Calculated properties

crystal	method	remark	result
HfO$_2$–SrO–Ta$_2$O$_5$–Nb$_2$O$_5$ glass (37.5 mol% HfO$_2$, 37.5 mol% SrO, 15 mol% Ta$_2$O$_5$, 10 mol% Nb$_2$O$_5$)	r2SCAN+rVV10	a learned potential made the glass	material density 6.648 g/cm^3; modulus of elasticity 90.3 GPa; mean cation coordination number 6.24; average nearest-neighbor bond length 2.212 angstrom; formation energy per atom -3.33 eV per atom
Al$_2$O$_3$–La$_2$O$_3$ glass (59 mol% Al$_2$O$_3$, 41 mol% La$_2$O$_3$)	r2SCAN+rVV10	a learned potential made the glass	material density 4.676 g/cm^3; modulus of elasticity 101 GPa; mean cation coordination number 5.40; average nearest-neighbor bond length 2.174 angstrom; formation energy per atom -3.47 eV per atom
HfO$_2$–Y$_2$O$_3$ glass (88.9 mol% HfO$_2$, 11.1 mol% Y$_2$O$_3$)	r2SCAN+rVV10	a learned potential made the glass	material density 8.595 g/cm^3; modulus of elasticity 142 GPa; mean cation coordination number 6.44; average nearest-neighbor bond length 2.150 angstrom; formation energy per atom -3.77 eV per atom
Ge$_{18}$As$_{45}$Te$_{37}$ glass (at.%)	r2SCAN+rVV10	a learned potential made the glass	material density 5.178 g/cm^3; modulus of elasticity 23.5 GPa; ⟨CN⟩ 2.82; average nearest-neighbor bond length 2.573 angstrom; formation energy per atom 0.0934 eV per atom
Al$_2$O$_3$–Y$_2$O$_3$ glass (82 mol% Al$_2$O$_3$, 18 mol% Y$_2$O$_3$)	r2SCAN+rVV10	a learned potential made the glass	material density 3.586 g/cm^3; modulus of elasticity 140 GPa; mean cation coordination number 4.88; average nearest-neighbor bond length 1.922 angstrom; formation energy per atom -3.35 eV per atom
Ge$_{13}$Sb$_{16}$S$_{71}$ glass (at.%)	r2SCAN+rVV10	a learned potential made the glass	material density 3.164 g/cm^3; modulus of elasticity 16.9 GPa; ⟨CN⟩ 2.47; average nearest-neighbor bond length 2.317 angstrom; formation energy per atom -0.167 eV per atom
In$_2$O$_3$–SnO$_2$–SiO$_2$ glass (30.7 mol% In$_2$O$_3$, 40.5 mol% SnO$_2$, 28.8 mol% SiO$_2$)	r2SCAN+rVV10	a learned potential made the glass	material density 5.769 g/cm^3; modulus of elasticity 98.1 GPa; mean cation coordination number 5.29; average nearest-neighbor bond length 2.033 angstrom; formation energy per atom -2.03 eV per atom
Al$_2$O$_3$–B$_2$O$_3$ glass (57 mol% Al$_2$O$_3$, 43 mol% B$_2$O$_3$)	r2SCAN+rVV10	a learned potential made the glass	material density 2.640 g/cm^3; modulus of elasticity 101 GPa; mean cation coordination number 3.95; average nearest-neighbor bond length 1.669 angstrom; formation energy per atom -2.90 eV per atom
Al$_2$O$_3$–ZrO$_2$–La$_2$O$_3$–Sc$_2$O$_3$ glass (27.8 mol% Al$_2$O$_3$, 49.6 mol% ZrO$_2$, 14.3 mol% La$_2$O$_3$, 8.3 mol% Sc$_2$O$_3$)	r2SCAN+rVV10	a learned potential made the glass	material density 4.780 g/cm^3; modulus of elasticity 116 GPa; mean cation coordination number 5.75; average nearest-neighbor bond length 2.121 angstrom; formation energy per atom -3.55 eV per atom
glassy Fe$_{67}$Nb$_{10}$Co$_6$Si$_{17}$ (at.%)	DFT-r2SCAN	a learned potential made the glass	material density 7.360 g/cm^3; ⟨CN⟩ 12.5; average nearest-neighbor bond length 2.609 angstrom; formation energy per atom -0.0511 eV per atom
Bi$_2$O$_3$–ZrO$_2$–HfO$_2$–TeO$_2$ glass (14.3 mol% Bi$_2$O$_3$, 28.6 mol% ZrO$_2$, 6.9 mol% HfO$_2$, 50.3 mol% TeO$_2$)	r2SCAN+rVV10	a learned potential made the glass	material density 6.128 g/cm^3; modulus of elasticity 49.3 GPa; mean cation coordination number 4.99; average nearest-neighbor bond length 2.111 angstrom; formation energy per atom -1.97 eV per atom
ZrO$_2$–Ta$_2$O$_5$ glass (69.3 mol% ZrO$_2$, 30.7 mol% Ta$_2$O$_5$)	r2SCAN+rVV10	a learned potential made the glass	material density 6.706 g/cm^3; modulus of elasticity 110 GPa; mean cation coordination number 6.12; average nearest-neighbor bond length 2.062 angstrom; formation energy per atom -3.34 eV per atom
TiO$_2$–ZrO$_2$–HfO$_2$ glass (52 mol% TiO$_2$, 25 mol% ZrO$_2$, 23 mol% HfO$_2$)	r2SCAN+rVV10	a learned potential made the glass	material density 5.722 g/cm^3; modulus of elasticity 139 GPa; mean cation coordination number 6.17; average nearest-neighbor bond length 2.039 angstrom; formation energy per atom -3.49 eV per atom
Ta$_2$O$_5$–BaO glass (88.7 mol% Ta$_2$O$_5$, 11.3 mol% BaO)	r2SCAN+rVV10	a learned potential made the glass	material density 7.115 g/cm^3; modulus of elasticity 74.7 GPa; mean cation coordination number 5.78; average nearest-neighbor bond length 2.038 angstrom; formation energy per atom -3.04 eV per atom
HfO$_2$–ZrO$_2$–TiO$_2$ glass (59 mol% HfO$_2$, 35 mol% ZrO$_2$, 6 mol% TiO$_2$)	r2SCAN+rVV10	a learned potential made the glass	material density 7.682 g/cm^3; modulus of elasticity 131 GPa; mean cation coordination number 6.36; average nearest-neighbor bond length 2.098 angstrom; formation energy per atom -3.67 eV per atom
Ge$_{34}$Se$_{66}$ glass (at.%)	r2SCAN+rVV10	a learned potential made the glass	material density 4.195 g/cm^3; modulus of elasticity 16.2 GPa; ⟨CN⟩ 2.67; formation energy per atom -0.193 eV per atom
Ge$_{18}$Sb$_{19}$Te$_{63}$ glass (at.%)	r2SCAN+rVV10	a learned potential made the glass	material density 5.697 g/cm^3; modulus of elasticity 22.2 GPa; ⟨CN⟩ 2.73; average nearest-neighbor bond length 2.803 angstrom; formation energy per atom 0.0254 eV per atom
HfO$_2$–Al$_2$O$_3$–ZrO$_2$ glass (80.9 mol% HfO$_2$, 6.4 mol% Al$_2$O$_3$, 12.8 mol% ZrO$_2$)	r2SCAN+rVV10	a learned potential made the glass	material density 8.538 g/cm^3; modulus of elasticity 152 GPa; mean cation coordination number 6.30; average nearest-neighbor bond length 2.084 angstrom; formation energy per atom -3.67 eV per atom
Ga$_7$Sb$_{18}$Te$_{16}$Se$_{59}$ glass (at.%)	r2SCAN+rVV10	a learned potential made the glass	material density 5.073 g/cm^3; modulus of elasticity 20.1 GPa; average nearest-neighbor bond length 2.577 angstrom; formation energy per atom -0.147 eV per atom
In$_2$O$_3$–ZrO$_2$–SnO$_2$ glass (33.3 mol% In$_2$O$_3$, 34.7 mol% ZrO$_2$, 32 mol% SnO$_2$)	r2SCAN+rVV10	a learned potential made the glass	material density 6.301 g/cm^3; modulus of elasticity 117 GPa; mean cation coordination number 5.90; average nearest-neighbor bond length 2.133 angstrom; formation energy per atom -2.28 eV per atom
Ge$_{11}$Sb$_{40}$Te$_{49}$ glass (at.%)	r2SCAN+rVV10	a learned potential made the glass	material density 5.861 g/cm^3; modulus of elasticity 23.3 GPa; ⟨CN⟩ 2.82; average nearest-neighbor bond length 2.856 angstrom; formation energy per atom 0.0339 eV per atom
Al$_2$O$_3$–ZrO$_2$–SiO$_2$–HfO$_2$ glass (29.9 mol% Al$_2$O$_3$, 39 mol% ZrO$_2$, 19.5 mol% SiO$_2$, 11.7 mol% HfO$_2$)	r2SCAN+rVV10	a learned potential made the glass	material density 4.497 g/cm^3; modulus of elasticity 134 GPa; mean cation coordination number 5.20; average nearest-neighbor bond length 1.944 angstrom; formation energy per atom -3.35 eV per atom
Ge$_{25}$Sb$_5$Se$_{70}$ glass (at.%)	r2SCAN+rVV10	a learned potential made the glass	material density 4.280 g/cm^3; modulus of elasticity 15.3 GPa; ⟨CN⟩ 2.55; average nearest-neighbor bond length 2.408 angstrom; formation energy per atom -0.171 eV per atom
Ge$_6$Sb$_{24}$Te$_{70}$ glass (at.%)	a learned potential	-	mass density ρ$_m$ 5.935 g/cm^3; atomic density 29.08 atoms/nm³; ⟨r⟩ 3.019